Computed values

compound & symmetry & case & theory & remark & net magnetization [Bohr magnetons per atom] \\
\hline
BaCo2N2 & - & thin film exposing the (101) face, about 8 Å thick (on the ordered crystal's own axes), with Cu for the outermost Co & HISS & - & 0.4 \\
FeAlO4 & I41md & (110) surface, 8.7 Å film & hybrid DFT (HSE06) & not the ground state & 0.5 \\
GdLa2O3 & - & thin film exposing the (10-10) face, about 9 Å thick (on the ordered crystal's own axes) & DFT (PBEsol) & - & 1.2 \\
La2FeGe4 & Amm2, #38 & - & DFT (r2SCAN) & - & 0.4 \\
Sr3EuMg4Bi8 & Amm2, #38 & - & DFT (PBEsol) & - & 0.4 \\
Co4Cu & R-3m, #166 & (10-11) face, 6.4 Å film & DFT (PBEsol) & - & 1.4 \\
CoNiCu3 & R3m, #160 & (11-20) face, 6.2 Å film & DFT (r2SCAN) & - & 0.5 \\
Co3Pt4Ni2 & - & thin film exposing the (100) face, about 8 Å thick (on the ordered crystal's own axes), with Pd for the outermost Pt & DFT (r2SCAN) & - & 1.0 \\
Al2VO5 & Cmcm, #63 & (001) face, 9.6 Å film & DFT (PBEsol) & - & 0.1 \\
Co5Al & P-62m & (10-10) surface, 7.4 Å film & DFT (PBEsol) & - & 1.2 \\
MgCe2Cu2 & P4/mbm, #127 & - & hybrid DFT (HSE06) & - & 0.5 \\
URh2Ge2 & P4/nmm, #129 & - & hybrid DFT (HSE06) & not the ground state & 0.5 \\